Calculated properties

AlLa5O9 (P3m1)
functional: PBE
calculated density: 6.188 g/cm³
average distance from each atom to its closest neighbor: 2.318 Å
lattice parameter a: 3.864 Å
c: 17.96 Å
average Al-site bond length (4 nearest neighbors): 2.130 Å

Ga2O3 (R3m)
functional: PBEsol
calculated density: 6.056 g/cm³
average distance from each atom to its closest neighbor: 1.946 Å
lattice parameter a: 3.153 Å
c: 17.91 Å
avg. 1NN shell distance (Ga site): 1.988 Å
experimental value: Ga2O3 (corundum, R-3c): density = 6.44 g/cm³ (calculated from unit cell)

TiHfN2 (P-6m2)
functional: PBE
calculated density: 8.310 g/cm³
average distance from each atom to its closest neighbor: 2.109 Å
lattice parameter a: 3.653 Å
c: 4.399 Å
average Hf-site bond length (4 nearest neighbors): 2.132 Å

Nb2ZrCN2 (P3m1)
functional: r2SCAN
calculated density: 7.707 g/cm³
average distance from each atom to its closest neighbor: 2.227 Å
lattice parameter a: 3.184 Å
c: 7.780 Å
average Zr-site bond length (6 nearest neighbors): 2.296 Å